Zr migration by the interstitial mechanism in GaP (zinc-blende, charge +1, unpaired electrons: 3) was studied in RPA+ on r2SCAN's orbitals (remark: If the spin changes on the way, to 1 unpaired electrons, the barrier in r2SCAN could be as low as 1.49 eV; If the spin changes on the way, to 1 unpaired electrons, the barrier in HSE06 could be as low as 1.59 eV), where its energy barrier for migration in three dimensions equals 2.45 eV.

Within DFT-r2SCAN, the (101) surface of HoOs2Si2 (I4/mmm) (ending in half a plane of Ho over Os) is found to have a surface energy per unit area of 2.60 J m⁻².